First-principles data

| Compound | Symmetry | Case | Functional | Magnetization M [μB per atom] |
|---|---|---|---|---|
| MoZr2VN4 | P4mm | lattice fixed to that of HfZr2VN4 | PBE | 0.13 |